Computed values

Pt8Ge(001) slab (I4/mmm, no. 139), t_film = 5.9 Å / SCAN+rVV10 / mean density of states in a window of roughly ±0.2 eV centred on EF: 1.098 states/eV per atom
SnSi5C2 (Pmm2, no. 25) / PET-OMat-S (machine-learned potential) / formation energy: 0.49 eV per atom
Cu2PrGe2(100) slab (I4/mmm, no. 139), t_film = 4.1 Å / r²SCAN / γ_surf: 1.35 J m-2
Mn4CrSe8 (R-3m), neutral Se interstitial, 26-atom cell / PBEsol / maximum host-atom displacement: 0.284 Å
HfW2MoSi8 (Fmmm), As substituting for Si (next to 1 Mo, 5 Si and 4 W), 1 in 16 / r²SCAN / substitution energy E_sub: 0.66 eV
AlV3 (Pm-3n, no. 223), Ge replacing Al, dopant: Ge, 25% / MS-PBEl / mean density of states in a window of roughly ±0.4 eV centred on EF: 1.265 states/eV per atom / spin polarisation near the Fermi level: -13.42 % / total spin magnetic moment of the cell: 5.516 μB / largest single-site spin moment (m_max): 0.376 μB
Ca2MgGa3Al4 (P-4m2), neutral Mg-on-Ca antisite, 30-atom cell / r²SCAN+rVV10+SOC / mean density of states in a window of roughly ±0.4 eV centred on EF: 0.260 states/eV per atom
InGaNAs (Cm), (010) surface, 9.2 Å film / r²SCAN (remark: doubtful: the gap is so narrow that the bands may be crossed or inverted) / calculated VBM–CBM gap: 0.09 eV